r²SCAN+rVV10//rev-vdW-DF2 run on AlH2Cl adsorbed on Al/Cu-terminated η2-CuAl (001) (b < c < a axis convention) (remark: the same calculation in rev-vdW-DF2 missed its lab check) finished: adsorption energy (negative if bound) = -2.35 eV, formation energy (against Al(s), HCl(g) and H2(g)) = -2.45 eV
r²SCAN+rVV10//rev-vdW-DF2 run on SiH3N(CH3)2 adsorbed on Si-terminated Mo3Si(110) precovered with 8.9 Cl per nm², 1.35 nm² cell (remark: the same calculation in rev-vdW-DF2 missed its lab check on clean surfaces) finished: adsorption energy (negative if bound) = -0.52 eV
rev-vdW-DF2//r²SCAN+rVV10 run on NO on fluorinated cubic bixbyite In2O3(111) with F_br at 3.4 nm⁻², coverage 0.56 per nm², intact (remark: not checked against measurements; a self-trapped state could be lower; the gap nearly closes, so it's sensitive to the cell and method; a bond of the surface opens) finished: adsorption energy (negative if bound) = -0.60 eV
RPBE//rev-vdW-DF2 run on adsorbed SiCl4 on the silicon-terminated (111) surface of CoSi2 already bearing 3.6 CO per square nanometer, 1.12 nm² cell (remark: the same calculation in rev-vdW-DF2 missed its lab check on clean surfaces) finished: adsorption energy (negative if bound) = 0.35 eV, change in adsorption energy from the clean surface (positive if weaker) = 0.13 eV
RPBE-D3//r²SCAN+rVV10 run on HNMe2 adsorbed on fluorinated rutile GeO2(110), with 5.6 terminal F and 5.6 bridging F per nm², coverage 0.93 per nm², intact (remark: not checked against measurements; the gap nearly closes, so it's sensitive to the cell and method; depends on the slab's thickness) finished: adsorption energy (negative if bound) = -0.76 eV
optB88-vdW//rev-vdW-DF2 run on Si2Cl6 on CoSi(100) (Co/Si termination) precovered by 1,4-diisopropyl-1,4-diazabutadiene at 0.6 per nm², 1.56 nm² cell, iPr-dad: 1,4-diisopropyl-1,4-diazabutadiene (remark: the same calculation in rev-vdW-DF2 missed its lab check on clean surfaces; an adsorbed state may be short-lived) finished: adsorption energy (negative if bound) = -1.80 eV
r²SCAN+rVV10//rev-vdW-DF2 run on CH3Br adsorbed on the ScSi (010) face terminated by scandium and silicon (c axis shortest, b axis longest) (remark: the same calculation in rev-vdW-DF2 missed its lab check) finished: adsorption energy (negative if bound) = -0.73 eV, formation energy (against CH4(g), HBr(g) and H2(g)) = 0.12 eV
ωB97M-V//r²SCAN+rVV10 run on RuO4 adsorbed on germanium (100)-(2×1) terminated with one Cl per dimer atom, coverage 0.78 per nm², intact (remark: not checked against measurements; at best metastable, as a reacted form is lower in r2SCAN+rVV10; a bond of the surface opens) finished: adsorption energy (negative if bound) = -2.03 eV